First-principles data

Calculations on Pb₄SSe₃ (space group C2/m, #12) with r2SCAN (remark: doubtful) yield an electron effective mass m* of 0.15 mₑ. With PBEsol, we obtain for LaNaCs₂Br₄Cl₂ (space group I4/mmm, #139) (remark: doubtful) an electron effective mass m* of 1.70 mₑ. With PBEsol+D3(BJ), we obtain for a sheet of Ga2SeS (space group Pm) (1 layer) an electron effective mass m* of 0.20 mₑ. Calculations on KFrI₂ (space group R-3m, #166) with r2SCAN yield an electron effective mass m* of 0.34 mₑ. With rev-vdW-DF2, we obtain for CsCdInP2 (space group C2/m) an electron effective mass m* of 0.13 mₑ. With HSE06, we obtain for Ga5PAs3Sb (space group Imm2) an electron effective mass m* of 0.07 mₑ. With BEEF-vdW, we obtain for MnTl₂GeCl₆ (space group R-3, #148) (remark: not the ground state) an electron effective mass m* of 1.00 mₑ. Calculations on Y₄N₂Te₃ (space group C2/m, #12) with PBEsol yield an electron effective mass m* of 0.46 mₑ.